Task: estimate the r2SCAN+rVV10 result for the hexagonal SrCuAs(0001)/hexagonal BN(0001) interface.
Answer: separation work 0.364 J/m^2, minimum distance across the interface d_min 3.05 Å and interface dipole 0.334 eV

Task: estimate the r2SCAN+rVV10 result for the hexagonal TaB₂(101̄2)/cubic BP(110) interface (remark: this method failed a lab check: work of separation).
Answer: separation work 2.51 J/m^2

Task: estimate the r2SCAN+rVV10 result for R-3c GaF3(10-14) on Fm-3m Xe(110).
Answer: separation work 0.0947 J/m^2, minimum distance across the interface d_min 3.31 Å and interface dipole 0.353 eV

Task: estimate the r2SCAN+rVV10 result for the orthorhombic GeS(001)/hexagonal SrIn₂P₂(0001) interface.
Answer: separation work 0.928 J/m^2, minimum distance across the interface d_min 2.53 Å and interface dipole -0.0752 eV

Q: What does r2SCAN+rVV10 give for the tetragonal Nb₅Si₃(110)/W(110) (Im3̄m) interface?
A: The separation work is 5.07 J/m^2, the minimum distance across the interface d_min is 2.57 Å and the ΔΦ (Nb₅Si₃ relative to W) is -0.949 eV.

Q: What does r2SCAN+rVV10 give for the orthorhombic Zn₂SnO₄(101) [spinel (111)]/hexagonal MoTe₂(0001) interface?
A: The separation work is 0.554 J/m^2, the minimum distance across the interface d_min is 2.47 Å and the interface dipole is 1.67 eV.

Q: What does r2SCAN+rVV10 give for the hexagonal Zr(0001)/monoclinic In₂Si₂O₇(110) interface (remark: this method failed a lab check: work of separation)?
A: The separation work is 3.20 J/m^2.

Task: estimate the r2SCAN+rVV10 result for the tetragonal SnF₄(001)/tetragonal Bi₂O₂Se(103) interface.
Answer: separation work 0.369 J/m^2, minimum distance across the interface d_min 2.69 Å and interface dipole 1.85 eV

Task: estimate the r2SCAN+rVV10 result for the tetragonal Sn(110)/orthorhombic RuB₂(110) interface, fit 3.
Answer: separation work 1.88 J/m^2, minimum distance across the interface d_min 2.40 Å and ΔΦ (Sn relative to RuB₂) -0.865 eV

Task: estimate the r2SCAN+rVV10 result for the tetragonal FeNi(100)/trigonal Ta₂N(101̄0) interface.
Answer: separation work 4.19 J/m^2, minimum distance across the interface d_min 1.88 Å and ΔΦ (FeNi relative to Ta₂N) 0.238 eV

Task: estimate the r2SCAN+rVV10 result for Fm-3m PrH2(110) on Fm-3m TiC(100).
Answer: separation work 1.32 J/m^2, minimum distance across the interface d_min 2.65 Å and ΔΦ (PrH₂ relative to TiC) -2.77 eV

Q: What does r2SCAN+rVV10 give for the cubic CdSe(110)/tetragonal InGaSb₂(100) [zincblende (110)] interface?
A: The separation work is 1.03 J/m^2, the minimum distance across the interface d_min is 2.67 Å and the interface dipole is 0.343 eV.